Crystal, System, Theory, Remark, Core-level Si 2p binding-energy shift (relative to the same atom without the defect) [eV]
(111)Si/SiO2 structure, Si atom (bonded to 3 O at 1.62 to 1.63 Å and 1 Si at 2.38 Å; 1.3 Å from the defect's centre; 6.0 Å into the amorphous SiO2 from the interface) at an O vacancy (charge 0; 5.1 Å into the amorphous SiO2 from the interface) in a stack, HSE06 ΔSCF, atoms' shifts narrowly missed their lab check; one small model of the interface; the frozen core made Si's shifts 12% too large in test molecules, -0.61